First-principles data

Y2Ti3O9 [Pnma, orthorhombic], palladium substituting for yttrium
functional: r2SCAN, against HSE06's band edges
donor CTL below the CB minimum: 2.29 eV
acceptor energy level EA measured from the top of the valence band: 1.66 eV
trap depth of the deepest defect level, relative to the nearest band edge: 1.66 eV

YNiGa2 [Cmcm, orthorhombic], (010) slab, spin-paired calculation
functional: r2SCAN
E_surf: 1.29 J m⁻²